Simulation summary

According to RPBE + dilute-defect thermodynamics, an additional atom of zirconium in Al₃Zr₄ in No. 191 (having taken the site of one Al, which it pushed off) (remark: not checked against measurements) has an effective formation energy at low temperature (stoichiometric crystal) of 4.58 eV.